Calculated properties

With r²SCAN on HSE06 geometries, we obtain for a technetium substitutional on silicon (TcSi) in α-quartz SiO2 (charge +1, spin 1, about C2 symmetry, nucleus: O with 2 Si at 1.60 to 1.62 Å, 4.1 Å from the atom with the most spin, mean of 2 alike) (remark: in a test radical the isotropic part was over 25% off the all-electron value) an isotropic part of the ¹⁷O hyperfine tensor of -1.04 MHz and a ¹⁷O anisotropic HFCC A_aniso (A∥ = A_iso + 2A_aniso) of -0.35 MHz.

Calculations on Lu on Hf's site next to Ta on Hf's site in monoclinic HfO2 (P21/c) (charge -1, spin 1/2, about C1 symmetry, nucleus: O with 1 Ta at 2.03 Å and 2 Hf at 2.07 to 2.12 Å, 2.03 Å from the atom with the most spin) with PBEsol on HSE06 geometries yield an isotropic part of the ¹⁷O hyperfine tensor of 3.71 MHz, a ¹⁷O anisotropic HFCC A_aniso (A∥ = A_iso + 2A_aniso) of -2.82 MHz, a ¹⁷O quadrupole coupling constant of -1.49 MHz and a N↑ − N↓ in the atom's Voronoi cell of 0.035 electrons.

With PBEsol on HSE06 geometries, we obtain for the yttrium–yttrium complex (YZr–YZr) in ordered Hf0.5Zr0.5O2 (#7) (polar orthorhombic phase, Hf and Zr in alternate (001) planes, charge -1, spin 1/2, about C1 symmetry, nucleus: O with 2 Hf at 2.09 to 2.12 Å and 1 Zr at 2.22 Å, 2.71 Å from the atom with the most spin) (remark: this charge is never the stable one) an isotropic part of the ¹⁷O hyperfine tensor of -6.21 MHz, a ¹⁷O anisotropic HFCC A_aniso (A∥ = A_iso + 2A_aniso) of -13.3 MHz, a ¹⁷O quadrupole coupling constant of 0.85 MHz and a N↑ − N↓ in the atom's Voronoi cell of 0.085 electrons.

Calculations on a titanium substitutional on zirconium (TiZr) in baddeleyite (ZrO2) (charge -1, spin 1/2, about C1 symmetry, nucleus: O with 1 Ti at 2.03 Å and 2 Zr at 2.04 to 2.11 Å, 2.03 Å from the atom with the most spin) with PBEsol on HSE06 geometries yield an isotropic part of the ¹⁷O hyperfine tensor of 4.93 MHz, a ¹⁷O anisotropic HFCC A_aniso (A∥ = A_iso + 2A_aniso) of -1.53 MHz, a ¹⁷O quadrupole coupling constant of -1.13 MHz and a N↑ − N↓ in the atom's Voronoi cell of 0.014 electrons.

With DD-PBE0 on HSE06 geometries, we obtain for the hydrogen–aluminum complex (H_{i}–Al_{Ti}) in anatase (TiO2) (charge +1, spin 1/2, about Cs symmetry, nucleus: O with 3 Ti at 1.92 to 1.99 Å, 2.73 Å from the atom with the most spin, mean of 2 alike) (remark: a lower, rearranged state exists) an isotropic part of the ¹⁷O hyperfine tensor of -7.60 MHz, a ¹⁷O anisotropic HFCC A_aniso (A∥ = A_iso + 2A_aniso) of -6.92 MHz, a ¹⁷O quadrupole coupling constant of -1.10 MHz and a N↑ − N↓ in the atom's Voronoi cell of 0.040 electrons.

With r²SCAN on HSE06 geometries, we obtain for the copper–lanthanum complex (Cu_{i}–La_{Al}) in sapphire (Al2O3) (charge +3, spin 1, about C1 symmetry, nucleus: O with 4 Al at 1.89 to 2.16 Å and 1 Cu at 1.93 Å, 1.93 Å from the atom with the most spin) (remark: in a test radical the isotropic part was over 25% off the all-electron value) an isotropic part of the ¹⁷O hyperfine tensor of -21.1 MHz and a ¹⁷O anisotropic HFCC A_aniso (A∥ = A_iso + 2A_aniso) of -13.8 MHz.

With r²SCAN on HSE06 geometries, we obtain for the zirconium–silicon complex (ZrY–SiY) in cubic Y2O3 (charge +1, spin 1/2, on the Y site with 6 O at a mean 2.28 Å and the Y site with 6 O at a mean 2.28 Å, about C1 symmetry, nucleus: O with 1 Si at 1.66 Å, 2 Y at 2.49 to 2.66 Å and 1 Zr at 2.76 Å, 2.76 Å from the atom with the most spin) (remark: this charge is never the stable one; in a test radical the isotropic part was over 25% off the all-electron value) an isotropic part of the ¹⁷O hyperfine tensor of -41.9 MHz and a ¹⁷O anisotropic HFCC A_aniso (A∥ = A_iso + 2A_aniso) of -2.50 MHz.

Calculations on the oxygen–oxygen complex (OP–OP) in zinc blende InP (#216) (charge +1, spin 1/2, about Cs symmetry, nucleus: O with 3 In at 2.21 Å, part of the defect, 3.05 Å from the atom with the most spin) with PBEsol on HSE06 geometries (remark: this charge is never the stable one) yield an isotropic part of the ¹⁷O hyperfine tensor of -42.2 MHz, a ¹⁷O anisotropic HFCC A_aniso (A∥ = A_iso + 2A_aniso) of -4.87 MHz, a ¹⁷O quadrupole coupling constant of 4.61 MHz and a N↑ − N↓ in the atom's Voronoi cell of 0.053 electrons.